We ran MACE-MPA-0 (machine-learned potential) on Al6CoCu4Ni (space group P2/m) and found that its shear modulus (Hill average) is 39.34 GPa, its Young's modulus (Hill average) is 108.3 GPa, its highest zone-centre vibration of the computed cell is 332.2 cm⁻¹, its energy of mixing from Co5NiAl6 and Cu5NiAl6 in the P2/m structure is -13.30 meV/atom, its Poisson's ratio (Hill average) is 0.377 and its longitudinal speed of sound in a polycrystal is 5.830 km/s.

We ran MEAM (force field) on Pt7V (space group I4/mmm) and found that its shear modulus (Hill average) is 82.80 GPa, its Young's modulus (Hill average) is 226.4 GPa, its elastic constant C11 is 362.1 GPa, its elastic constant C12 is 251.0 GPa, its elastic constant C13 is 235.3 GPa and its elastic constant C33 is 397.7 GPa.

When O16Si4TiZr3 (space group C2) is calculated with MACE-MPA-0+D3(BJ) (machine-learned potential), the shear modulus (Hill average) is 93.42 GPa, the Young's modulus (Hill average) is 245.5 GPa, the highest zone-centre vibration of the computed cell is 871.0 cm⁻¹, the energy of mixing from ZrSiO4 and TiSiO4 in the I41/a structure is 12.19 meV/atom, the Poisson's ratio (Hill average) is 0.314 and the longitudinal speed of sound in a polycrystal is 8.403 km/s.

We ran PET-OMAD-S+D3(BJ) (machine-learned potential) on Ga3InTe10 (space group Cm) and found that its shear modulus (Hill average) is 15.68 GPa, its Young's modulus (Hill average) is 40.24 GPa, its highest zone-centre vibration of the computed cell is 239.9 cm⁻¹, its energy of mixing from Ga2Te5 and In2Te5 in the Cmc21 structure is 6.165 meV/atom and its Poisson's ratio (Hill average) is 0.283.

We ran EAM (force field) on Fe4NiPd2Pt2 (space group C2/m) (remark: doubtful: it relaxed to a cell whose proportions differ from the given one's by over 8%) and found that its shear modulus (Hill average) is 46.10 GPa, its Young's modulus (Hill average) is 127.5 GPa, its Poisson's ratio (Hill average) is 0.383, its longitudinal speed of sound in a polycrystal is 4.336 km/s, its transverse speed of sound in a polycrystal is 1.891 km/s and its elastic Debye temperature is 272.7 K.

We ran SevenNet-l3i5 (machine-learned potential) on CNbSnV (space group P-6m2) and found that its shear modulus (Hill average) is 48.03 GPa, its Young's modulus (Hill average) is 131.8 GPa, its elastic constant C11 is 245.3 GPa, its elastic constant C12 is 144.0 GPa, its elastic constant C13 is 132.9 GPa and its elastic constant C33 is 240.3 GPa.

When CdPb4S5 (space group I4) is calculated with PET-OMat-S (machine-learned potential), the shear modulus (Hill average) is 20.46 GPa, the Young's modulus (Hill average) is 53.49 GPa, the elastic constant C11 is 92.02 GPa, the elastic constant C12 is 46.72 GPa, the elastic constant C13 is 18.05 GPa and the elastic constant C33 is 75.22 GPa.

When Ag2HfPt12Zr (space group I4/mmm) is calculated with PET-OMat-S (machine-learned potential), the shear modulus (Hill average) is 72.14 GPa, the Young's modulus (Hill average) is 193.6 GPa, the highest zone-centre vibration of the computed cell is 185.6 cm⁻¹, the energy of mixing from HfPt6Ag and ZrPt6Ag in the Cmmm structure is 0.175 meV/atom, the Poisson's ratio (Hill average) is 0.342 and the longitudinal speed of sound in a polycrystal is 4.075 km/s.